Simulation summary

* amorphous Si95B5 oxynitride with 59% N: r²SCAN+rVV10 (remark: a learned potential made the glass) density 2.880 g/cm³, Young's modulus 195 GPa, mean coordination of the cations 3.99, mean bond length 1.696 Å, formation energy -1.74 eV/atom
* amorphous As7S33Se60: r²SCAN+rVV10 (remark: a learned potential made the glass) density 3.480 g/cm³, Young's modulus 10.4 GPa, mean coordination 2.07, mean bond length 2.275 Å, formation energy 0.0792 eV/atom
* amorphous Al82Ti13Ta5 oxide: r²SCAN+rVV10 (remark: a learned potential made the glass) density 3.710 g/cm³, Young's modulus 156 GPa, mean coordination of the cations 4.85, mean bond length 1.844 Å, formation energy -3.22 eV/atom
* amorphous In0.66Hf0.28Zn0.06O1.61: r²SCAN+rVV10 (remark: a learned potential made the glass) density 7.564 g/cm³, Young's modulus 115 GPa, mean coordination of the cations 5.75, mean bond length 2.134 Å, formation energy -2.38 eV/atom
* amorphous Hf0.63Ti0.2La0.17O1.915: r²SCAN+rVV10 (remark: a learned potential made the glass) density 7.778 g/cm³, Young's modulus 124 GPa, mean coordination of the cations 6.37, mean bond length 2.161 Å, formation energy -3.66 eV/atom
* amorphous In6Sb20Te74: r²SCAN+rVV10 (remark: a learned potential made the glass) density 5.857 g/cm³, Young's modulus 22.4 GPa, mean coordination 2.67, mean bond length 2.890 Å, formation energy -0.00942 eV/atom
* amorphous As16Ge20Te64: r²SCAN+rVV10 (remark: a learned potential made the glass) density 5.386 g/cm³, Young's modulus 20.5 GPa, mean coordination 2.63, mean bond length 2.665 Å, formation energy 0.0763 eV/atom
* B16Co79Si5 glass: r²SCAN (remark: a learned potential made the glass) density 8.244 g/cm³, mean coordination 12.2, mean bond length 2.422 Å, formation energy 0.00882 eV/atom
* amorphous Sn0.5Ga0.3In0.2O1.75: r²SCAN+rVV10 (remark: a learned potential made the glass) density 6.310 g/cm³, Young's modulus 120 GPa, mean coordination of the cations 5.48, mean bond length 2.043 Å, formation energy -1.82 eV/atom
* amorphous Zr0.59Ta0.27Hf0.14O2.135: r²SCAN+rVV10 (remark: a learned potential made the glass) density 6.872 g/cm³, Young's modulus 133 GPa, mean coordination of the cations 6.40, mean bond length 2.096 Å, formation energy -3.49 eV/atom
* amorphous Nb0.28Hf0.22Te0.5O2.14: r²SCAN+rVV10 (remark: a learned potential made the glass) density 5.823 g/cm³, Young's modulus 69.4 GPa, mean coordination of the cations 4.95, mean bond length 1.998 Å, formation energy -2.20 eV/atom
* amorphous Hf0.7Al0.24Sr0.06O1.82: r²SCAN+rVV10 (remark: a learned potential made the glass) density 8.035 g/cm³, Young's modulus 148 GPa, mean coordination of the cations 6.06, mean bond length 2.097 Å, formation energy -3.61 eV/atom